Simulation summary

orthorhombic NiIr2 (Immm, no. 71)
functional: r²SCAN
max. phonon frequency: 243 cm⁻¹
average phonon wavenumber: 164 cm⁻¹
Debye characteristic temperature from the first moment of the phonon spectrum: 314 K
largest phonon DOS gap: 0 cm⁻¹
phonon zero-point energy E_ZP: 30.5 meV/atom
constant-volume specific heat capacity at 298 K: 0.160 J g⁻¹ K⁻¹

cubic W6Co6C (Fd-3m, no. 227)
functional: r²SCAN
per-axis rms displacement of W atoms from equilibrium at 298 K: 0.056 Å
per-axis rms displacement of Co atoms from equilibrium at 298 K: 0.063 Å
per-axis rms displacement of C atoms from equilibrium at 298 K: 0.062 Å

orthorhombic RuSi (Immm, no. 71)
functional: r²SCAN
EPC constant λ: 0.30
share of the total EPC constant due to the three lowest-frequency phonon branches: 49 %
T_c: 0.00 K
superconducting critical temperature T_c (anisotropic calculation): 0.00 K
electronic specific heat coefficient γ including electron-phonon enhancement: 2.2 mJ/(K² mol of formula units)
density of states at the Fermi level for both spins: 0.36 per eV per atom

orthorhombic SrZnHf2N4 (Cmcm, no. 63)
functional: HSE06+SOC
intrinsic σ/τ at 900 K: 0.00036 ×10¹⁸ per Ω m s

orthorhombic Na3NpO4(OH)2 (Fdd2, no. 43)
functional: r²SCAN
frequency ω of the strongest infrared-active mode: 675 cm⁻¹
highest infrared intensity among the vibrational modes: 1262 km/mol
total integrated IR intensity: 5863 km/mol
frequency of the highest polar LO mode: 3665 cm⁻¹

monoclinic SrAgBiSe3 (P21/m, no. 11), at 300 K
functional: r2SCAN+rVV10
third- to second-order force ratio F_3/F_2 in percent at classical thermal displacements: 23
percent of heat-carrying phonon scattering due to four-phonon processes: 11
coherence contribution to lattice thermal conductivity in percent: 24

monoclinic Sr2Al2SiO7 (P21, no. 4)
functional: r²SCAN
remark: signs depend on the cell's orientation
piezoelectric coefficient d14: -0.5 pC/N
piezoelectric coefficient d16: 0.0 pC/N
piezoelectric coefficient d21: 0.2 pC/N
piezoelectric coefficient d22: 0.3 pC/N
piezoelectric coefficient d23: -0.1 pC/N
piezoelectric coefficient d25: 4.2 pC/N

rhombohedral RbGdO2 (R-3m, no. 166)
functional: r²SCAN
vibrational free energy F_vib at T = 50 K: 41 meV/atom
vibrational free energy F_vib at T = 100 K: 38 meV/atom
vibrational free energy F_vib at T = 200 K: 22 meV/atom
vibrational free energy F_vib at T = 298 K: -4 meV/atom
vibrational free energy F_vib at T = 600 K: -124 meV/atom
vibrational free energy F_vib at T = 1000 K: -341 meV/atom

monoclinic YAgTeSe (P21, no. 4)
functional: r2SCAN and r2SCAN+rVV10
refractive index with the optical electric field at polar angle 88° from the z-axis and azimuthal angle 180° from the x-axis: 2.912
refractive index with the optical electric field at polar angle 2° from the z-axis and azimuthal angle 0° from the x-axis: 3.023
refractive index n_b (E ∥ b): 3.051

monoclinic Mg3Al14O24 (Cm, no. 8), electrons as charge carriers
functional: HSE06+SOC
absolute Seebeck coefficient S(T = 900 K) at doping level N = 1e+18 cm⁻³: -517 μV K⁻¹
absolute Seebeck coefficient S(T = 900 K) at doping level N = 1e+19 cm⁻³: -320 μV K⁻¹
absolute Seebeck coefficient S(T = 900 K) at doping level N = 1e+20 cm⁻³: -142 μV K⁻¹

cubic Pb7SnTe8 (Fm-3m, no. 225)
functional: r2SCAN+SOC
remark: The undoped crystal's own electrons and holes change the coefficient by 10 μV/K or more up to 10¹⁹ per cm³ at 300 K, up to 10¹⁹ at 600 K and up to 10²⁰ at 900 K, and the second set's often at heavier doping and lower temperature too. Those values, of which some even have their sign reversed, hang on the overlap, and on giving electrons and holes the same relaxation time. r2SCAN can close a real gap. HSE06 gives these bands no gap
intrinsic charge-carrier density (n_i, 300 K): 1.6e+18 cm^-3
intrinsic charge-carrier density (n_i, 600 K): 6e+18 cm^-3
intrinsic charge-carrier density (n_i, 900 K): 1.9e+19 cm^-3

Co3B7O13I (R3c), at 300 K
functional: r2SCAN+U
third- to second-order force ratio F_3/F_2 in percent at classical thermal displacements: 10
percent of heat-carrying phonon scattering due to four-phonon processes: 6
coherence contribution to lattice thermal conductivity in percent: 10

tetragonal CuGaRhO4 (P4122, no. 91), at 300 K
functional: r²SCAN
intragrain lattice thermal conductivity along a for a grain size of 100 nm: 3.1 W m⁻¹ K⁻¹
lattice thermal conductivity κ_L of an individual 100 nm crystallite along the b axis: 3.1 W m⁻¹ K⁻¹
lattice thermal conductivity along the c axis within a single 100 nm grain: 2.8 W m⁻¹ K⁻¹

orthorhombic SrGe2B2O8 (Pnma, no. 62)
functional: r²SCAN
static dielectric constant κ: 7.5

zabuyelite (Li2CO3) (C2/c)
functional: r²SCAN
square root of the a-axis mean-square displacement of Li at 298 K: 0.109 Å
rms vibrational amplitude of Li in the b direction at 298 K: 0.105 Å
root-mean-square displacement of lithium along the c axis at 298 K: 0.137 Å
square root of the a-axis mean-square displacement of C at 298 K: 0.084 Å
rms vibrational amplitude of C in the b direction at 298 K: 0.082 Å
root-mean-square displacement of carbon along the c axis at 298 K: 0.105 Å

orthorhombic BaHfF6 (Cmme, no. 67)
functional: r²SCAN
Fröhlich α (holes): 9.93
averaged LO-phonon energy E_LO: 44 meV